r²SCAN predicts that Au2Sc5Sb in I4/mcm has an absorption cross section per unit volume of a small sphere in water from 400 to 700 nm of 20 μm²/μm³ and an absorption cross section per unit volume of a small sphere in water from 700 to 1350 nm of 6.5 μm²/μm³.